First-principles data

PBE predicts that W2GaCuO8 [P2] (biaxially strained by -1.5% in the (001) plane) has a strain energy per atom of 4.111 meV per atom and an avg. in-plane stress (+ = tension) of -3.770 GPa. non-SCC DFTB (tight binding) gives beta-trisilicon tetranitride (biaxially strained by -1.2% in the (0001) plane) a strain energy per atom of 5.910 meV per atom and an avg. in-plane stress (+ = tension) of -7.645 GPa. LDA predicts that a 2D sheet of BiSbI6 (+2% uniaxial strain along the shortest lattice vector) has a strain energy per atom of 1.040 meV per atom and an in-plane uniaxial stress (+ tensile, − compressive) of 0.278 N/m. PBEsol predicts that wurtzite gallium monophosphide (shear strain of +1.8% between the [0001] and [11-20] directions) has a strain energy per atom of 0.864 meV per atom and a stress in shear of 0.767 GPa. PBE predicts that ordered In0.5Ga1.5O3 [Cm] ((100) plane strained biaxially by +3.6%, remaining dimensions unchanged) (remark: doubtful) has a strain energy per atom of 26.28 meV per atom. PBEsol gives Ga2ScAlO6 [P1] (+1.5% biaxial strain in the (100) plane, other dimensions held) a strain energy per atom of 5.243 meV per atom and an avg. in-plane stress (+ = tension) of 5.047 GPa. PBE+D3(BJ) gives As2Se3 [C2/m] (-1% uniaxial strain along [001]) a strain energy per atom of 0.374 meV per atom and a uniaxial normal stress (compression negative) of -0.488 GPa. LDA predicts that ordered HgSe0.5Te0.5 [P-4m2] ([001] axis strained by -4.5%, remaining dimensions unchanged) has a strain energy per atom of 12.11 meV per atom and a uniaxial normal stress (compression negative) of -2.867 GPa. PET-OMat-S (machine-learned potential) predicts that GaInAsBi [P3m1] (+2% biaxial strain in the (11-20) plane) has a strain energy per atom of 6.128 meV per atom and an avg. in-plane stress (+ = tension) of 1.525 GPa. r2SCAN predicts that TaNbP2 [Imm2] (+0.5% uniaxial strain along [100]) has a strain energy per atom of 0.272 meV per atom and a uniaxial normal stress (compression negative) of 1.099 GPa. PBEsol predicts that ordered Mg0.5Zn0.5O [C2] (uniaxial [010] strain of -0.75%) has a strain energy per atom of 0.118 meV per atom and a uniaxial normal stress (compression negative) of -0.382 GPa. LDA predicts that a sheet of HfSeTe (+4.8% biaxial strain in its plane) has a strain energy per atom of 38.25 meV per atom and a mean normal membrane stress (tension positive) of 2.726 N/m. PBEsol predicts that Fe14CoNi [Cmmm] (+1% biaxial strain in the (001) plane) (remark: doubtful) has a strain energy per atom of 2.232 meV per atom. revPBE gives Al3PAs2 [Imm2] (uniaxial [100] strain of +1%) a strain energy per atom of 0.752 meV per atom and a uniaxial normal stress (compression negative) of 1.074 GPa. PET-OMat-S (machine-learned potential) predicts that Zr2PtNiSi4 [Pm] (-1% biaxial strain in the (001) plane) has a strain energy per atom of 2.120 meV per atom and an avg. in-plane stress (+ = tension) of -2.253 GPa. PET-MAD-S 1.6 (machine-learned potential) predicts that ordered Hf0.25Zr0.75C [P4/mmm] ((001) plane strained biaxially by +1%, remaining dimensions unchanged) has a strain energy per atom of 4.234 meV per atom and an avg. in-plane stress (+ = tension) of 5.111 GPa.